Simulation summary

We ran r²SCAN on Sc2Rh4ZnIn [R-3m] and found that its R at λ = 450 nm is 45 %, its R at λ = 550 nm is 41 %, its R at λ = 633 nm is 58 % and its R at λ = 650 nm is 60 %.